Simulation summary

## GaVGe2 (R3m)
DFT-r2SCAN results
density of states within about 0.2 eV of the Fermi energy: 0.639 states/eV per atom
mean Fermi speed: 4.711 10⁵ m/s

## Bi<sub>3</sub>Sb<sub>2</sub>Te<sub>5</sub> (R-3m, rhombohedral), pressure: 4.5 GPa
DFT-PBEsol results
density of states within about 0.2 eV of the Fermi energy: 0.513 states/eV per atom

## marcasite-type nickel diantimonide
vdW-DF-C09 results
density of states within about 0.2 eV of the Fermi energy: 0.423 states/eV per atom

## SnCuAg<sub>2</sub> (Pmn2<sub>1</sub>, orthorhombic)
DFT (LDA) results
density of states within about 0.2 eV of the Fermi energy: 0.260 states/eV per atom

## TaWCr2P4 (Amm2), applied [100]–[010] shear of +6.75%
DFT-PBEsol results
density of states within about 0.2 eV of the Fermi energy: 0.452 states/eV per atom
energy difference ΔE with respect to the unstrained lattice: 37.19 meV per atom
shear stress: 12.94 GPa

## ordered W<sub>0.5</sub>Mo<sub>0.5</sub>Ge<sub>0.5</sub>Si<sub>1.5</sub> (Amm2, orthorhombic), -1.5% uniaxial deformation along [010]
DFT-PBE results
remark: doubtful
density of states within about 0.2 eV of the Fermi energy: 0.117 states/eV per atom

## KNi2PBr (I4mm), at 3 GPa
WC results
density of states within about 0.2 eV of the Fermi energy: 0.700 states/eV per atom

## VRuO<sub>3</sub> (R3c, rhombohedral)
PBE+rVV10L results
remark: not the ground state
density of states within about 0.2 eV of the Fermi energy: 0.737 states/eV per atom
maximum local spin moment: 0.933 μB

## ordered NiSi<sub>0.75</sub>Ge<sub>0.25</sub> (Pm, monoclinic)
DFT (LDA) results
density of states within about 0.2 eV of the Fermi energy: 0.274 states/eV per atom

## Ag<sub>7</sub>Ni (Cmmm, orthorhombic)
LAK results
density of states within about 0.2 eV of the Fermi energy: 0.343 states/eV per atom

## CrTa<sub>2</sub>N<sub>3</sub> (Immm, orthorhombic)
DFT (LDA) results
density of states within about 0.2 eV of the Fermi energy: 0.634 states/eV per atom
spin polarisation of the electronic states near the Fermi level: 33.67 %
maximum local spin moment: 2.178 μB

## WTaCN (Pmm2, orthorhombic)
DFT (LDA) results
density of states within about 0.2 eV of the Fermi energy: 0.096 states/eV per atom

## BiAlSb2Te6 (R3m)
rev-vdW-DF2 results
density of states within about 0.2 eV of the Fermi energy: 0.057 states/eV per atom

## PbSiGe2 (P-4m2)
WC results
density of states within about 0.2 eV of the Fermi energy: 0.100 states/eV per atom

## PdPt<sub>3</sub>Si<sub>4</sub> (Pm, monoclinic)
DFT (LDA) results
density of states within about 0.2 eV of the Fermi energy: 0.230 states/eV per atom
Voigt–Reuss–Hill shear modulus: 77.54 GPa
Young's modulus (Voigt–Reuss–Hill average): 205.7 GPa
Poisson's ratio (Hill): 0.326
longitudinal acoustic velocity (polycrystalline average): 5.140 km s⁻¹
aggregate shear-wave velocity V<sub>S</sub>: 2.609 km s⁻¹

## ordered Sn<sub>0.75</sub>Ge<sub>0.25</sub> (P-4m2, tetragonal)
DFT-PBE results
density of states within about 0.2 eV of the Fermi energy: 0.095 states/eV per atom